First-principles data

At the r2SCAN with semicore states level, a Ga atom (bonded to 4 O at 1.78 to 1.92 Å) in gallium zinc oxide (amorphous, 2 Ga per 1 Zn) (defect-free quenched configuration #6) (remark: such values missed their lab check; a learned potential made the glass) shows a ⁷¹Ga quadrupole coupling C_Q (eQV_zz/h) of -32.4 MHz.
According to r2SCAN meta-GGA, a Ga atom (bonded to 4 O; 3.67 Å from the defect) at an O vacancy (charge 0; the missing O was bonded to 1 Ga and 2 Zn; nearest metals Ga at 1.4 Å, Zn at 1.5 Å, Zn at 1.8 Å, Ga at 3.3 Å and Ga at 3.4 Å) in gallium zinc oxide (amorphous, 1 Ga per 1 Zn) (remark: such values missed their lab check; a learned potential made the glass) has a ⁷¹Ga quadrupole coupling C_Q (eQV_zz/h) of -12.7 MHz and an electric-field-gradient (EFG) asymmetry η of 0.30.
At the r2SCAN with semicore states level, a Ga atom (bonded to 4 O at 1.81 to 1.98 Å) in amorphous In-Ga oxide (In:Ga = 1:5) (defect-free, quenched sample 3) (remark: such values missed their lab check; a learned potential made the glass) shows a ⁷¹Ga quadrupole coupling C_Q (eQV_zz/h) of -26.8 MHz.
According to HSE06 on r2SCAN geometries, a Ga atom (bonded to 4 O; 3.17 Å from the defect) at an O vacancy (charge 0; the missing O was bonded to 3 Ga; nearest metals Ga at 1.6 Å, Ga at 1.7 Å, Ga at 1.8 Å, Ga at 3.2 Å and Ga at 3.4 Å) in amorphous Ga2O3 (remark: such values missed their lab check; a learned potential made the glass; the sign means little, as η is near 1) has a ⁷¹Ga quadrupole coupling C_Q (eQV_zz/h) of 15.1 MHz.
At the r2SCAN meta-GGA level, a Ga atom (bonded to 5 O; 3.60 Å from the defect) at an O vacancy (charge +2; the missing O was bonded to 2 In and 1 Ga; nearest metals In at 1.6 Å, Ga at 2.6 Å, In at 2.6 Å, Ga at 3.1 Å and Ga at 3.6 Å) in indium gallium oxide (amorphous, 1 In per 2 Ga) (remark: such values missed their lab check; a learned potential made the glass; includes a lasting rearrangement of the glass) shows a ⁷¹Ga quadrupole coupling C_Q (eQV_zz/h) of -11.6 MHz and an electric-field-gradient (EFG) asymmetry η of 0.54.
At the r2SCAN with semicore states level, a Ga atom (bonded to 4 O at 1.85 to 1.95 Å) in gallium zinc oxide (amorphous, 5 Ga per 1 Zn) (defect-free quenched configuration #5) (remark: such values missed their lab check; a learned potential made the glass) shows a ⁷¹Ga quadrupole coupling C_Q (eQV_zz/h) of 32.3 MHz.
At the r2SCAN meta-GGA level, a Ga atom (bonded to 4 O; 2.70 Å from the defect) at an O vacancy (charge +2; the missing O was bonded to 1 Ga and 3 Zn; nearest metals Zn at 2.2 Å, Zn at 2.3 Å, Zn at 2.3 Å, Ga at 2.7 Å and Zn at 3.2 Å) in amorphous In-Ga-Zn oxide (In:Ga:Zn = 1:1:2) (remark: such values missed their lab check; a learned potential made the glass) shows a ⁷¹Ga quadrupole coupling C_Q (eQV_zz/h) of -23.1 MHz and an electric-field-gradient (EFG) asymmetry η of 0.52.
At the r2SCAN meta-GGA level, a Ga atom (bonded to 4 O; 3.13 Å from the defect) at an O vacancy holding one H (charge -1; as H on metal; the missing O was bonded to 1 In, 1 Ga and 1 Zn; nearest metals In at 1.7 Å, Ga at 1.8 Å, Ga at 2.7 Å, Ga at 3.1 Å and In at 3.7 Å) in amorphous InGaZnO_x (In/Ga/Zn molar ratio 3/2/1) (remark: such values missed their lab check; a learned potential made the glass; metals trap two of the electrons, and in HSE06 such forms are almost never as stable as charge +1; includes a lasting rearrangement of the glass) shows a ⁷¹Ga quadrupole coupling C_Q (eQV_zz/h) of 18.9 MHz and an electric-field-gradient (EFG) asymmetry η of 0.39.
According to LAK on r2SCAN geometries, a Ga atom (bonded to 4 O at 1.84 to 1.95 Å) in indium gallium oxide (amorphous, 1 In per 1 Ga) (defect-free quenched configuration #7) (remark: such values missed their lab check; a learned potential made the glass) has a ⁷¹Ga quadrupole coupling C_Q (eQV_zz/h) of 16.9 MHz.
At the HSE06 on r2SCAN geometries level, a Ga atom (bonded to 4 O; 2.81 Å from the defect) at interstitial H (charge -1; as a hydroxyl; nearest metals In at 2.6 Å, In at 2.8 Å, In at 2.8 Å, In at 2.8 Å and Ga at 2.8 Å) in indium gallium oxide (amorphous, 2 In per 1 Ga) (remark: such values missed their lab check; a learned potential made the glass; metals trap two of the electrons, and in HSE06 such forms are almost never as stable as charge +1; includes a lasting rearrangement of the glass) shows a ⁷¹Ga quadrupole coupling C_Q (eQV_zz/h) of -8.4 MHz.
At the HSE06 on r2SCAN geometries level, a Ga atom (bonded to 4 O; to 5 O without the defect; 2.43 Å from the defect) at an O vacancy holding one H (charge +1; as H on metal; the missing O was bonded to 2 In and 2 Ga; nearest metals In at 2.1 Å, Ga at 2.2 Å, Ga at 2.4 Å, In at 2.5 Å and Zn at 2.9 Å) in amorphous InGaZnO_x (In/Ga/Zn molar ratio 2/3/1) (remark: such values missed their lab check; a learned potential made the glass) shows a ⁷¹Ga quadrupole coupling C_Q (eQV_zz/h) of 24.6 MHz.
According to LAK on r2SCAN geometries, a Ga atom (bonded to 4 O; 3.87 Å from the defect) at interstitial H (charge -1; as H on metal; nearest metals Zn at 1.7 Å, Ga at 1.7 Å, Zn at 2.5 Å, Zn at 2.9 Å and Zn at 3.1 Å) in amorphous In-Ga-Zn oxide (In:Ga:Zn = 1:3:6) (remark: such values missed their lab check; a learned potential made the glass; usually not the lowest form at this charge) has a ⁷¹Ga quadrupole coupling C_Q (eQV_zz/h) of -18.0 MHz.